First-principles data

* cesium niobium oxide CsNb$_{3}$O$_{8}$ [Cmcm, orthorhombic]: HSE06 calculated E$_{g}$ (direct) 4.40 eV, calculated band gap with SOC 4.13 eV, density 4.55 g cm⁻³, E$_{compound}$ − E$_{competing}$ phases -20 meV atom⁻¹
* delta′-SrSiO3 [P21/c]: r2SCAN magnetic moment per atom 0.00 Bohr magnetons per atom
* rubidium vanadium selenide Rb$_{2}$VSe$_{3}$ [Cmcm, orthorhombic]: r²SCAN+rVV10 average volume per atom 30.7 Å³/atom
* barium tantalum oxide BaTaO$_{3}$ [Pm$\bar{3}$m, cubic]: r2SCAN density 8.88 g cm⁻³, cohesion energy 6.85 eV atom⁻¹, DOS at the Fermi level 0.232 per eV per atom
* Bi$_{2}$Ge$_{3}$Se$_{6}$ [R3m, rhombohedral]: r²SCAN+rVV10 average volume per atom 25.7 Å³/atom
* calcium yttrium aluminum silicide CaYAlSi [Amm2, orthorhombic]: PBEsol magnetic moment per atom 0.00 Bohr magnetons per atom
* nickel silicide Ni$_{2}$Si [P$\bar{6}$2m, hexagonal]: r2SCAN rigidity modulus 78 GPa, elastic modulus (E) 210 GPa; vs experimental value: Ni2Si (Pnma): Young's modulus = 160.88 GPa
* Ag$_{2}$CdGeTe$_{2}$Se$_{2}$ [C2, monoclinic]: r²SCAN+rVV10 calculated VBM–CBM gap 0.31 eV
* SiO$_{2}$ [I4/m, tetragonal], ion: Cu, by: interstitial, directions: 1: a search for hops corrected in HSE06 (with a learned potential, which alone relaxed some or all structures) lowest barrier to long-range interstitial Cu migration with the HSE06 hybrid functional 1.03 eV
* half-Heusler TiIrSb: r2SCAN magnetic moment per atom 0.00 Bohr magnetons per atom
* rubidium palladium selenide Rb$_{2}$Pd$_{3}$Se$_{4}$ [Fmmm, orthorhombic]: r2SCAN average volume per atom 27.5 Å³/atom
* manganese titanium oxide MnTi$_{2}$O$_{6}$ [Cmmm, orthorhombic], neutral vacant O site: r2SCAN change in net spin moment caused by a single vacancy 0.00 μB
* tantalum bismuth telluride Ta$_{4}$BiTe$_{2}$ [Cmcm, orthorhombic]: a learned potential, on a structure that the potential relaxed and DFT didn't equilibrium volume V$_{0}$ from ML force field relaxation only (no DFT relaxation) 24.46 Å³/atom, MLIP formation energy (MLIP-relaxed structure, no DFT relaxation) -0.180 eV atom⁻¹, MLIP energy above competing phases (MLIP-relaxed structure, no DFT relaxation) 64 meV atom⁻¹
* In(SeO$_{4}$)(OH) [P$\bar{1}$, triclinic], (100) slab: r²SCAN+rVV10 (remark: about 0.9 eV less on a face of like energy) ionization potential (semilocal DFT) 9.82 eV, electron affinity (semilocal DFT) 6.23 eV
* HfZrAu2 [P4mm]: r2SCAN average volume per atom 19.6 Å³/atom
* K$_{2}$Ta$_{3}$Ru$_{8}$In$_{2}$Sn$_{5}$ [P4/mmm, tetragonal]: r²SCAN+rVV10 average volume per atom 18.5 Å³/atom